Calculated properties

crystal; symmetry; system; theory; remark; result; measured
BaSc2Al2O7; P63/m; at 4.5 GPa; HSE06; -; "elastic stiffness c33 297.5 GPa; elastic stiffness c44 67.84 GPa; VRH Poisson's ratio 0.302; longitudinal wave velocity of the polycrystalline aggregate 7.862 km s⁻¹; S-wave velocity of the polycrystalline material 4.184 km s⁻¹; Debye temperature from elastic constants 591.8 K"; -
Na2ThP2; P-3m1; -; HSEsol; -; "elastic stiffness c33 63.65 GPa; elastic stiffness c44 31.97 GPa; VRH Poisson's ratio 0.232; longitudinal wave velocity of the polycrystalline aggregate 4.531 km s⁻¹; S-wave velocity of the polycrystalline material 2.677 km s⁻¹; Debye temperature from elastic constants 306.1 K"; -
La4Zn2Ga; R-3m; -; HSE06; -; "elastic stiffness c33 77.94 GPa; elastic stiffness c44 11.36 GPa; VRH Poisson's ratio 0.336; longitudinal wave velocity of the polycrystalline aggregate 3.048 km s⁻¹; S-wave velocity of the polycrystalline material 1.517 km s⁻¹; Debye temperature from elastic constants 164.0 K"; -
4H-Si; No. 194; -; optB88-vdW; -; "elastic stiffness c33 202.3 GPa; elastic stiffness c44 55.92 GPa; VRH Poisson's ratio 0.199; Vickers hardness (empirical model) 9.963 GPa; longitudinal wave velocity of the polycrystalline aggregate 8.755 km s⁻¹; S-wave velocity of the polycrystalline material 5.367 km s⁻¹"; "Si (Fd-3m): longitudinal speed of sound = 9.04 km/s; Si (cubic, Fd-3m): Knoop hardness = 1150 kgf/mm², or 11.28 GPa (298 K), transverse speed of sound = 5.3 km/s; Si (diamond, Fd-3m): Poisson's ratio = 0.22 (single crystal)"
ZnCd2Sb2; No. 156; -; PBEsol; -; "elastic stiffness c33 85.94 GPa; elastic stiffness c44 17.33 GPa; VRH Poisson's ratio 0.373; longitudinal wave velocity of the polycrystalline aggregate 3.190 km s⁻¹; S-wave velocity of the polycrystalline material 1.435 km s⁻¹; Debye temperature from elastic constants 164.9 K"; -
TiCaSeO6; No. 149; -; PBEsol; -; "elastic stiffness c33 126.4 GPa; elastic stiffness c44 45.00 GPa; VRH Poisson's ratio 0.299; longitudinal wave velocity of the polycrystalline aggregate 6.753 km s⁻¹; S-wave velocity of the polycrystalline material 3.616 km s⁻¹; Debye temperature from elastic constants 525.1 K"; -
AgCrTi2; No. 123; on the lattice of Zr2CrAg; PBEsol; -; "elastic stiffness c33 42.93 GPa; elastic stiffness c44 11.10 GPa; VRH Poisson's ratio 0.312; longitudinal wave velocity of the polycrystalline aggregate 3.433 km s⁻¹; S-wave velocity of the polycrystalline material 1.794 km s⁻¹; Debye temperature from elastic constants 228.1 K"; -
AlZnNi4Ti2; No. 164; -; r2SCAN; -; "elastic stiffness c33 269.1 GPa; elastic stiffness c44 38.59 GPa; VRH Poisson's ratio 0.352; longitudinal wave velocity of the polycrystalline aggregate 5.996 km s⁻¹; S-wave velocity of the polycrystalline material 2.865 km s⁻¹; Debye temperature from elastic constants 407.9 K"; -
ordered Cd0.6Zn0.4Te; No. 119; -; LDA; -; "elastic stiffness c33 70.41 GPa; elastic stiffness c44 20.84 GPa; VRH Poisson's ratio 0.362; longitudinal wave velocity of the polycrystalline aggregate 3.551 km s⁻¹; S-wave velocity of the polycrystalline material 1.650 km s⁻¹; Debye temperature from elastic constants 177.6 K"; -
MoPd3Si5; P3m1; -; PBEsol; -; "elastic stiffness c33 211.7 GPa; elastic stiffness c44 19.34 GPa; VRH Poisson's ratio 0.434; longitudinal wave velocity of the polycrystalline aggregate 5.244 km s⁻¹; S-wave velocity of the polycrystalline material 1.794 km s⁻¹; Debye temperature from elastic constants 241.3 K"; -
ZnFeBa2N; No. 123; -; r2SCAN; "not the ground state; doubtful"; "elastic stiffness c33 237.4 GPa; elastic stiffness c44 21.25 GPa; VRH Poisson's ratio 0.279; longitudinal wave velocity of the polycrystalline aggregate 4.132 km s⁻¹; S-wave velocity of the polycrystalline material 2.289 km s⁻¹; Debye temperature from elastic constants 264.1 K"; -
La2CI2; P-3m1; on the lattice of Y2CI2; rev-vdW-DF2; -; "elastic stiffness c33 131.9 GPa; elastic stiffness c44 27.34 GPa; VRH Poisson's ratio 0.321"; -
AlZnCo2Pd2Ti2; No. 115; -; PBEsol; -; "elastic stiffness c33 246.3 GPa; elastic stiffness c44 96.53 GPa; VRH Poisson's ratio 0.345; longitudinal wave velocity of the polycrystalline aggregate 5.778 km s⁻¹; S-wave velocity of the polycrystalline material 2.813 km s⁻¹; Debye temperature from elastic constants 398.3 K"; -
In2ZnTi3; No. 123; -; SG4; -; "elastic stiffness c33 154.1 GPa; elastic stiffness c44 92.41 GPa; VRH Poisson's ratio 0.279; longitudinal wave velocity of the polycrystalline aggregate 5.213 km s⁻¹; S-wave velocity of the polycrystalline material 2.887 km s⁻¹; Debye temperature from elastic constants 370.3 K"; -
Hf4Si2CN; No. 164; -; r2SCAN; -; "elastic stiffness c33 325.3 GPa; elastic stiffness c44 144.1 GPa; VRH Poisson's ratio 0.243; longitudinal wave velocity of the polycrystalline aggregate 5.474 km s⁻¹; S-wave velocity of the polycrystalline material 3.190 km s⁻¹; Debye temperature from elastic constants 426.2 K"; -
InSbS3; No. 156; -; rVV10; -; "elastic stiffness c33 47.42 GPa; elastic stiffness c44 10.33 GPa; VRH Poisson's ratio 0.349"; -
Ir4Cd3Si; I4/mmm; -; r2SCAN; -; "elastic stiffness c33 241.6 GPa; elastic stiffness c44 35.52 GPa; VRH Poisson's ratio 0.386; longitudinal wave velocity of the polycrystalline aggregate 4.184 km s⁻¹; S-wave velocity of the polycrystalline material 1.802 km s⁻¹; Debye temperature from elastic constants 242.8 K"; -
Zr6C; No. 162; -; LDA; -; "elastic stiffness c33 179.8 GPa; elastic stiffness c44 37.77 GPa; VRH Poisson's ratio 0.329; longitudinal wave velocity of the polycrystalline aggregate 5.090 km s⁻¹; S-wave velocity of the polycrystalline material 2.569 km s⁻¹; Debye temperature from elastic constants 316.4 K"; -
Sn4CuInNi2; No. 164; -; r2SCAN; -; "elastic stiffness c33 154.3 GPa; elastic stiffness c44 44.08 GPa; VRH Poisson's ratio 0.299; longitudinal wave velocity of the polycrystalline aggregate 4.175 km s⁻¹; S-wave velocity of the polycrystalline material 2.237 km s⁻¹; Debye temperature from elastic constants 275.1 K"; -
Ni2B3; P63/mmc; -; PBEsol; -; "elastic stiffness c33 472.0 GPa; elastic stiffness c44 173.6 GPa; VRH Poisson's ratio 0.329; longitudinal wave velocity of the polycrystalline aggregate 7.892 km s⁻¹; S-wave velocity of the polycrystalline material 3.985 km s⁻¹; Debye temperature from elastic constants 659.9 K"; -
Ge3Se2Te; No. 156; -; r²SCAN+rVV10; -; "elastic stiffness c33 37.79 GPa; elastic stiffness c44 34.41 GPa; VRH Poisson's ratio 0.219; longitudinal wave velocity of the polycrystalline aggregate 3.632 km s⁻¹; S-wave velocity of the polycrystalline material 2.179 km s⁻¹; Debye temperature from elastic constants 248.0 K"; -
KBiSTe; R3m; -; LDA; -; "elastic stiffness c33 53.71 GPa; elastic stiffness c44 24.89 GPa; VRH Poisson's ratio 0.268; longitudinal wave velocity of the polycrystalline aggregate 3.421 km s⁻¹; S-wave velocity of the polycrystalline material 1.926 km s⁻¹; Debye temperature from elastic constants 205.1 K"; -
PbSrCl6; No. 148; -; PBEsol; -; "elastic stiffness c33 49.49 GPa; elastic stiffness c44 5.82 GPa; VRH Poisson's ratio 0.224"; -
Al5Rh2Ta; No. 139; -; PBEsol; -; "elastic stiffness c33 247.7 GPa; elastic stiffness c44 103.9 GPa; VRH Poisson's ratio 0.247; longitudinal wave velocity of the polycrystalline aggregate 6.244 km s⁻¹; S-wave velocity of the polycrystalline material 3.618 km s⁻¹; Debye temperature from elastic constants 489.2 K"; -